DFT results

hybrid DFT (HSE06) predicts that a Si dangling bond (backed by three N) near the interface of SiO2 on Si3N4 (model 2) (in the amorphous Si3N4, 2.4 Å away from interface 2) (remark: one site in one model; shallow levels aren't counted) has a stable charge state at the VBM of amorphous Si3N4 of 1 e and an equilibrium charge state at EF = EC in a-Si3N4 of -1 e.